Computed values

Calculations on a ferroelectric o-phase (Pca21) Hf0.5Zr0.5O2 (001) layer between two grounded Ir (110) contacts (8 cation planes thick, ordered alloy, fcc Ir strained to fit the film, abrupt single-domain model, polarization counted from cubic fluorite, polarized from bottom to top, with one O moved from the film's outermost layer into the electrode at the top interface, one per 79 Å², neutral cell, planes counted from the interface that the polarization points away from) with r2SCAN+rVV10 (remark: not checked against measurements; an electrode reconstructed; the defect is spread over several sites) yield a band shift ΔE in cation layer 1 (defective minus pristine, Fermi levels aligned) of -0.03 eV, a band shift ΔE in cation layer 2 (defective minus pristine, Fermi levels aligned) of -0.03 eV, a band shift ΔE in cation layer 3 (defective minus pristine, Fermi levels aligned) of -0.04 eV, a band shift ΔE in cation layer 4 (defective minus pristine, Fermi levels aligned) of -0.05 eV, a band shift ΔE in cation layer 5 (defective minus pristine, Fermi levels aligned) of -0.06 eV and a band shift ΔE in cation layer 6 (defective minus pristine, Fermi levels aligned) of -0.07 eV.

With r2SCAN+rVV10, we obtain for a shorted capacitor of polar (Pca21) Hf0.5Zr0.5O2 (111) between Ru(0001) electrodes (6 cation planes thick, ordered alloy, hcp Ru strained to fit the film, abrupt single-domain model, polarization counted from cubic fluorite, polarized from bottom to top, with one O vacancy just above cation plane 1 from the bottom (by its place in the cubic fluorite), on a site that is threefold in the bulk, one per 45 Å², neutral cell, planes counted from the interface that the polarization points away from) (remark: not checked against measurements) a band shift ΔE in cation layer 1 (defective minus pristine, Fermi levels aligned) of -0.22 eV, a band shift ΔE in cation layer 2 (defective minus pristine, Fermi levels aligned) of -0.12 eV, a band shift ΔE in cation layer 3 (defective minus pristine, Fermi levels aligned) of -0.11 eV, a band shift ΔE in cation layer 4 (defective minus pristine, Fermi levels aligned) of -0.07 eV, a band shift ΔE in cation layer 5 (defective minus pristine, Fermi levels aligned) of -0.04 eV and a band shift ΔE in cation layer 6 (defective minus pristine, Fermi levels aligned) of -0.01 eV.

Calculations on a metal-ferroelectric-metal stack of (111)-oriented Pca2_1 Hf0.5Zr0.5O2 and Rh(111) electrodes at zero bias (6 cation planes thick, ordered alloy, fcc Rh strained to fit the film, abrupt single-domain model, polarization counted from cubic fluorite, polarized from bottom to top, with one O vacancy just under cation plane 3 from the bottom (by its place in the cubic fluorite), on a site that is fourfold in the bulk, one per 45 Å², neutral cell, planes counted from the interface that the polarization points away from) with r2SCAN+rVV10 (remark: not checked against measurements) yield a band shift ΔE in cation layer 1 (defective minus pristine, Fermi levels aligned) of -0.14 eV, a band shift ΔE in cation layer 2 (defective minus pristine, Fermi levels aligned) of -0.24 eV, a band shift ΔE in cation layer 3 (defective minus pristine, Fermi levels aligned) of -0.23 eV, a band shift ΔE in cation layer 4 (defective minus pristine, Fermi levels aligned) of -0.26 eV, a band shift ΔE in cation layer 5 (defective minus pristine, Fermi levels aligned) of -0.14 eV and a band shift ΔE in cation layer 6 (defective minus pristine, Fermi levels aligned) of -0.03 eV.